* the reaction CH3CHNHCH3* → CH3CNHCH3* + H* on Ru(10-15): harmonic transition-state theory on r2SCAN+rVV10//rev-vdW-DF2 (remark: the same calculation in rev-vdW-DF2 missed its lab check on barriers) log10 of the forward rate constant in s⁻¹ (200 °C) 8.6, log10 of the forward rate constant in s⁻¹ (300 °C) 9.5, log10 of the forward rate constant in s⁻¹ (400 °C) 10.1, log10 of the backward rate constant in s⁻¹ (300 °C, per site at unit coverages) 6.7
* HfO2/SiO2 on strained Si0.5Ge0.5(001) with the in-plane lattice constant of Si, Si atom (bonded to 4 O at 1.62 to 1.63 Å; 2.4 Å into the amorphous SiO2 from the Si0.5Ge0.5/SiO2 interface at the channel's lower face) in a stack: PBEsol ΔSCF on HSE06 geometries (remark: atoms' shifts narrowly missed their lab check; one small model of the interface; the alloy is an ordered stand-in; the frozen core made Si's shifts 12% too large in test molecules; includes this model's interface dipole) core-level Si 2p binding-energy shift (relative to the mean line inside the Si0.5Ge0.5) 3.50 eV, initial-state part of the Si 2p shift (relative to the mean line inside the Si0.5Ge0.5) 1.46 eV, final-state (screening) part of the Si 2p shift (relative to the mean line inside the Si0.5Ge0.5) 2.04 eV
* L1_2 Al3Sc(111)/O/L1_2 Al3Sc(111) junction with 3.5 O atoms/nm², written bottom/top, close-packed rows ∥, the two leads aligned with each other: r2SCAN + Landauer transport (remark: this method missed its lab check on sharp joins of pure metals; an idealized interface) specific resistance 1.18 fΩ m², mean electron reflection probability 38.9 %, Landauer conductance per area 0.3294 ×10¹⁵ S/m²
* elementary step AlClI3* → AlClI2* + I* at the Al/Rh-terminated (110) surface of RhAl: RPBE//rev-vdW-DF2 (remark: this method puts whole depositions too far uphill; a pose with a barely broken bond is lower) reaction energy (each species adsorbed separately) -0.68 eV